Computed values

ωB97M-V//r2SCAN+rVV10 predicts that PCl3 adsorbed on hydrogen-passivated Si0.5Ge0.5(100)-(2×1) surface with a single H on every dimer atom (1.22 nm² periodic slab model) (remark: not checked against measurements; one random arrangement of the alloy) has an energy change on adsorption of the intact molecule (negative if bound) of -0.41 eV.